| crystal | symmetry | method | least vertical distance from the electrons' band to the next, near its edge, in HSE06, up to 5 eV [eV] | mean electron mass within the layers in HSE06 [mₑ] |
|---|---|---|---|---|
| ordered MoTe0.5Se1.5 | P3m1 | DFT-HSE06 | 0.46 | 0.508 |